DFT results

* MeNH2 adsorbed on bare Cu(111), intact molecule, surface coverage 1.14 nm^-2: RPBE shortest adsorbate–surface N–Cu distance 2.21 Å